Simulation summary

compound & space group & system & method & remark & result \\
\hline
IrB$_{2}$(100) slab & Pmmn & d$_{slab}$ = 6.3 Å & r²SCAN & - & average distance from each atom to its closest neighbor 1.864 Å; film thickness measured between the outermost atomic centers 4.554 Å; shortest interatomic contact 1.718 Å \\
NdScGe(100) slab & I4/mmm & d$_{slab}$ = 6.4 Å & GGA-PBEsol & - & average distance from each atom to its closest neighbor 2.892 Å; film thickness measured between the outermost atomic centers 4.931 Å; shortest interatomic contact 2.733 Å \\
Pd$_{3}$AuSb$_{8}$(0001) slab & R$\bar{3}$ & d$_{slab}$ = 7.5 Å & r²SCAN & - & average distance from each atom to its closest neighbor 2.735 Å; film thickness measured between the outermost atomic centers 6.794 Å; shortest interatomic contact 2.646 Å \\
V$_{2}$GaC(11$\bar{2}$0) slab & R$\bar{3}$m & d$_{slab}$ = 7.3 Å & r²SCAN & - & average distance from each atom to its closest neighbor 2.131 Å; film thickness measured between the outermost atomic centers 6.043 Å; shortest interatomic contact 1.912 Å \\
MnFe$_{4}$Al$_{3}$(110) slab & P4/mmm & d$_{slab}$ = 7.9 Å & GGA-PBEsol & - & average distance from each atom to its closest neighbor 2.411 Å; film thickness measured between the outermost atomic centers 6.647 Å; shortest interatomic contact 2.298 Å \\
LiInSe$_{2}$(10$\bar{1}$0) slab & R$\bar{3}$m & d$_{slab}$ = 9.0 Å & GGA-PBEsol & - & average distance from each atom to its closest neighbor 2.596 Å; film thickness measured between the outermost atomic centers 7.984 Å; shortest interatomic contact 2.434 Å \\
Si4C3Sn & R3m & (11-20) surface, 8.3 Å film & r²SCAN & - & average distance from each atom to its closest neighbor 1.938 Å; film thickness measured between the outermost atomic centers 8.055 Å; shortest interatomic contact 1.761 Å \\
WMoS2Se2 & P2/m & sheet, 1 layer & HSE06+D3 & - & average distance from each atom to its closest neighbor 2.429 Å; thickness t measured between outermost atomic centres 3.214 Å; length of lattice vector a 3.204 Å; lattice parameter b 5.553 Å \\
CaPd2Au4 & I4/mmm & (101) surface, 4.2 Å film & r²SCAN & - & average distance from each atom to its closest neighbor 2.784 Å; film thickness measured between the outermost atomic centers 2.523 Å; shortest interatomic contact 2.721 Å \\
Hf$_{5}$Fe$_{4}$Ga(101) slab & P4/mmm & d$_{slab}$ = 9.2 Å & GGA-PBEsol & doubtful & average distance from each atom to its closest neighbor 2.584 Å; film thickness measured between the outermost atomic centers 8.268 Å; shortest interatomic contact 2.482 Å \\
barite-type TlO$_{4}$Cl(001) slab & - & d$_{slab}$ = 7.5 Å & HSE & - & average distance from each atom to its closest neighbor 1.691 Å; film thickness measured between the outermost atomic centers 6.543 Å; shortest interatomic contact 1.424 Å \\
Y$_{2}$C & - & thin (001)-oriented layer, thickness ~8 Å, Sc replacing the outermost Y atoms & GGA-PBEsol & - & average distance from each atom to its closest neighbor 2.299 Å; thickness t measured between outermost atomic centres 4.840 Å; nearest-neighbor distance between a substituted site and the rest of the film 2.206 Å \\
Ge$_{2}$SnTe$_{4}$(110) slab & C2/m & d$_{slab}$ = 15.5 Å & r²SCAN & - & average distance from each atom to its closest neighbor 2.763 Å; film thickness measured between the outermost atomic centers 15.19 Å; shortest interatomic contact 2.611 Å \\
LaPdSn$_{2}$(100) slab & Cmcm & d$_{slab}$ = 4.5 Å & r²SCAN & - & average distance from each atom to its closest neighbor 2.805 Å; film thickness measured between the outermost atomic centers 2.869 Å; shortest interatomic contact 2.695 Å \\
2H-WTe$_{2}$ & - & free-standing 2D crystal, N = 2 layers & r2SCAN+rVV10 & - & average distance from each atom to its closest neighbor 2.726 Å; thickness t measured between outermost atomic centres 10.73 Å; average layer-to-layer distance 7.133 Å \\
Mn2Fe3Co2 & C2/m & (110) surface, 3.8 Å film & r²SCAN & - & average distance from each atom to its closest neighbor 2.341 Å; film thickness measured between the outermost atomic centers 2.909 Å; shortest interatomic contact 2.246 Å \\
Ti$_{3}$GaAl$_{2}$(100) slab & C2/m & d$_{slab}$ = 8.4 Å & r²SCAN & - & average distance from each atom to its closest neighbor 2.766 Å; film thickness measured between the outermost atomic centers 7.143 Å; shortest interatomic contact 2.727 Å \\
Zr$_{2}$C(11$\bar{2}$0) slab & R$\bar{3}$m & d$_{slab}$ = 8.3 Å & r²SCAN & - & average distance from each atom to its closest neighbor 2.216 Å; film thickness measured between the outermost atomic centers 6.625 Å; shortest interatomic contact 2.147 Å \\
La$_{2}$GeI$_{2}$ & R$\bar{3}$m & free-standing 2D crystal, N = 2 layers & rev-vdW-DF2 & - & average distance from each atom to its closest neighbor 3.161 Å; thickness t measured between outermost atomic centres 18.27 Å; average layer-to-layer distance 10.79 Å \\
Sc$_{2}$PBi(11$\bar{2}$0) slab & P6$_{3}$/mmc & d$_{slab}$ = 7.6 Å & r²SCAN & - & average distance from each atom to its closest neighbor 2.661 Å; film thickness measured between the outermost atomic centers 6.524 Å; shortest interatomic contact 2.578 Å \\
KPtF$_{6}$(11$\bar{2}$0) slab & R$\bar{3}$ & d$_{slab}$ = 7.4 Å & r²SCAN & - & average distance from each atom to its closest neighbor 2.015 Å; film thickness measured between the outermost atomic centers 6.749 Å; shortest interatomic contact 1.897 Å \\
Rb2CdO2 & Pbcn & (010) surface, 9.5 Å film & r²SCAN & - & average distance from each atom to its closest neighbor 2.388 Å; film thickness measured between the outermost atomic centers 7.254 Å; shortest interatomic contact 2.175 Å \\
RaPbTeO$_{6}$(11$\bar{2}$0) slab & P312 & d$_{slab}$ = 5.5 Å & HSE & - & average distance from each atom to its closest neighbor 1.977 Å; film thickness measured between the outermost atomic centers 5.427 Å; shortest interatomic contact 1.800 Å \\
Rb$_{4}$SSe(101) slab & P4/mmm & d$_{slab}$ = 18.0 Å & HSE & - & average distance from each atom to its closest neighbor 3.400 Å; film thickness measured between the outermost atomic centers 16.01 Å; shortest interatomic contact 3.369 Å \\
SrIrCuO$_{5}$(110) slab & C2/c & d$_{slab}$ = 10.1 Å & r²SCAN & - & average distance from each atom to its closest neighbor 1.925 Å; film thickness measured between the outermost atomic centers 8.719 Å; shortest interatomic contact 1.793 Å \\
LaCoPdP$_{2}$(110) slab & P4/nmm & d$_{slab}$ = 4.1 Å & r²SCAN & - & average distance from each atom to its closest neighbor 2.378 Å; film thickness measured between the outermost atomic centers 2.780 Å; shortest interatomic contact 2.158 Å \\
Fe$_{2}$Al(110) slab & I4/mmm & d$_{slab}$ = 10.1 Å & r²SCAN & - & average distance from each atom to its closest neighbor 2.472 Å; film thickness measured between the outermost atomic centers 8.753 Å; shortest interatomic contact 2.424 Å \\
TaPtAl & F-43m & (110) surface, 6.4 Å film & r²SCAN & - & average distance from each atom to its closest neighbor 2.535 Å; film thickness measured between the outermost atomic centers 4.205 Å; shortest interatomic contact 2.467 Å \\
Sc$_{3}$CoAg$_{2}$(010) slab & Cmmm & d$_{slab}$ = 13.7 Å & r²SCAN & - & average distance from each atom to its closest neighbor 2.715 Å; film thickness measured between the outermost atomic centers 11.76 Å; shortest interatomic contact 2.503 Å \\
Pd6Sb2P & P-62m & (10-10) surface, 12.0 Å film & r²SCAN & - & average distance from each atom to its closest neighbor 2.534 Å; film thickness measured between the outermost atomic centers 10.25 Å; shortest interatomic contact 2.356 Å \\
TiTa$_{2}$Mo$_{6}$(11$\bar{2}$0) slab & P$\bar{3}$1m & d$_{slab}$ = 7.7 Å & r²SCAN & - & average distance from each atom to its closest neighbor 2.544 Å; film thickness measured between the outermost atomic centers 6.124 Å; shortest interatomic contact 2.473 Å \\
Pb$_{5}$SSe$_{2}$Te$_{2}$(010) slab & I4mm & d$_{slab}$ = 9.3 Å & HSE & - & average distance from each atom to its closest neighbor 2.894 Å; film thickness measured between the outermost atomic centers 6.419 Å; shortest interatomic contact 2.682 Å \\